Computed values

The (10-10) surface of W2GaC (P63/mmc) was studied in r2SCAN meta-GGA, where its work function equals 4.17 eV.